(101) face of low cristobalite (SiO₂) bearing 4.9 F atoms per nm², etch step (*O)3SiF + CF3(g) → (*O)2SiF(CF3) + *O• (CF3• breaking the Si-O back bond, from the Si side), supercell cross-section 1.63 nm² by RPBE//r²SCAN+rVV10 (remark: r2SCAN+rVV10 missed its lab check on barriers; a lower path may exist; semilocal DFT tends to lower or remove radicals' barriers) -> activation energy from the adsorbed state 2.44 eV, barrier height relative to the separated reactants 2.62 eV, reverse activation energy 0.15 eV, ΔE‡_overall (maximum of Ej − Ei with state j after state i) 2.62 eV
heavily P-doped γ-InSe (R3m), [P] = 1.1×10²¹ cm⁻³ (6.25% of Se sites), no SOC, bulk layered, periodic neutral dopants at the undoped r2SCAN+rVV10 lattice constants, 3m site beside 3 In, lower half of the layer in z by HSE06 on r²SCAN+rVV10 geometries (remark: not checked against measurements; another form is close in energy, and other methods may prefer it; the mass is rough, as the band is strongly mixed) -> v_doped/v_undoped (band velocity at the Fermi surface, supercell folding corrected) 1.02
transition state for diffusion of O into the Mo/Si-terminated tetragonal MoSi2(110) surface, between the most stable adsorbed and absorbed (≤ 2.15 Å deep) states of O, at 1.9 atoms/nm² by rev-vdW-DF2 -> lower frequency of the two O modes orthogonal to the reaction coordinate in a rigid host 233 cm⁻¹, higher of the two O vibrational frequencies perpendicular to the path (host atoms fixed) 482 cm⁻¹
uncovered Pt(111) surface, reaction Ru(dmbd)(CO)3 → C9H9O3Ru* + H* (dissociative adsorption; dmbd = 2,3-dimethylbutadiene), periodic surface cell, 1.07 nm² by r²SCAN+rVV10 (remark: not checked against measurements; a bond of the adsorbed molecule has already changed; its electronic state is in doubt) -> E_ads of the unreacted molecule (negative = bound) -2.94 eV
Co on the Ru site at the coincidence interface between RuAl(110) and O-terminated α-quartz SiO₂(0001), A = 1.26 nm² per solute, coincidence lattice of 10:6 surface meshes, azimuthal rotation 0°, SiO₂ strained by 1.1% and -1% by RPBE (remark: not checked against measurements; an idealized interface, with no sites tried inside the SiO2; the partner has distorted; the host has moments that may be an artifact; the interface was relaxed in a higher electronic state) -> ΔE_seg for the lowest-energy segregation site, bulk RuAl substitutional reference (negative = attractive) -0.65 eV
second transition state in the aqueous oxidation of the Si-B bond of SiF3-BH3⁻ (a cluster model of boron-doped silicon) by peracetic acid, 3 further explicit waters, etchant at 1 mol/L, multistep oxidation; at this point: B-O forms, Si-B breaks, O-O breaks and H transfer by B3LYP-D4/C-PCM -> length of the Si–B bond to the leaving group 2.052 Å, imaginary frequency (absolute value) 477 cm⁻¹
zero-bias MIM junction of FE ZrO₂(001) (Pca2_1) with W(110) on both sides, 8 cation planes thick, bcc W strained to fit the film, abrupt single-domain model, polarization counted from cubic fluorite, with 1/2 N added for each outermost cation at its top interface, polarized toward the top interface by RPBE on r²SCAN+rVV10 geometries (remark: not checked against measurements) -> out-of-plane electric field in the film (negative when opposite to the polarization) -0.3 MV/cm
unmodified rhodium (111), ordered monolayer of the carboxylic acid C12H22O2 (R-COOH → RCOO* + ½ H2, R = undec-10-enyl), coverage 5.36 molecules nm⁻², 1 per surface cell by rev-vdW-DF2 (remark: not checked against measurements) -> ΔE_rxn per molecule (vs uncoated surface + gas, negative if favourable) -1.61 eV, area-normalized reaction energy with respect to the uncoated substrate and the vapor (negative values favorable) -8.7 eV/nm², φ (uncoated substrate) 5.46 eV
Ti₂N [P4₂/mnm], Cd diffusion by exchange with a vacancy, Ti sublattice, paired with V_Ti, rich limits at the elemental references or the onset of spontaneous vacancy formation, other compounds not considered by PBEsol on r²SCAN geometries (remark: the same calculation in r2SCAN missed its lab check; diffusion in real samples may be far faster) -> Q with thermal equilibrium vacancies (Ti-rich limit) 5.50 eV, Q with thermal equilibrium vacancies (N-rich limit) 3.29 eV
Ru(0001) surface with a monolayer of hydrogen adsorbed at fcc hollow sites, C atom (in C8H23N2Si; bonded to 3 H and C; 4.0 Å above the adsorbate-free surface's top heavy atom; one of 2 alike) of reacted SiH2(NEt2)2 (turned into C8H23N2Si (with H from the slab, on Ru)), adsorption density 0.63 nm⁻² by r²SCAN+rVV10 (remark: other products may be lower) -> carbon–hydrogen bond length 1.09 Å, bond length d(C-C) 1.52 Å
Cl diffusion along the Σ17 (530)[001] symmetric tilt grain boundary in bcc Mo by r2SCAN (remark: this method missed its lab check) -> energy difference between substitutional Cl and the most stable state of Cl there 0.00 eV, relative energy of the substitutional Cl–vacancy pair on Mo sites, referenced to the most stable Cl state there 0.59 eV, relative energy of the Cl interstitial or interstitialcy, referenced to the most stable Cl state there 0.22 eV
hydroxylated α-Al2O3(0001), with 15.3 bridging OH per nm², reaction O-H* + O-Al(NMe2)2* → (O)2Al(NMe2)* + HNMe2 (later ligand exchange; following O-H* + Al(NMe2)3 → O-Al(NMe2)2* + HNMe2; the grafted Al is bonded to one O and one OH of the surface), 1.37 nm² cell by RPBE//r²SCAN+rVV10 (remark: r2SCAN+rVV10 missed its lab check on barriers) -> ETS − EIS (activation barrier from the start of the path) 0.29 eV, reverse barrier from the adsorbed products 0.45 eV